Computed values

## HfZrO4 (Pc), W on Hf's site, polar orthorhombic phase, Hf and Zr in alternate (001) planes, charge -1, spin 3/2, about C1 symmetry, nucleus: Zr with 7 O at 2.05 to 2.29 Å, 3.42 Å from the atom with the most spin
r²SCAN on HSE06 geometries results
remark: not checked against measurements
quadrupole interaction constant eQV_zz/h for zirconium-91: 17.4 MHz

## m-zirconium(IV) oxide, Sc_Zr-Cl_O complex, charge +1, spin 1/2, on the O site with 3 Zr at a mean 2.09 Å, about C1 symmetry, nucleus: Zr with 7 O at 2.06 to 2.26 Å, 2.26 Å from the atom with the most spin
PBEsol on HSE06 geometries results
remark: this charge is never the stable one
quadrupole interaction constant eQV_zz/h for zirconium-91: -26.9 MHz
net spin within the atom's Voronoi cell: -0.006 electrons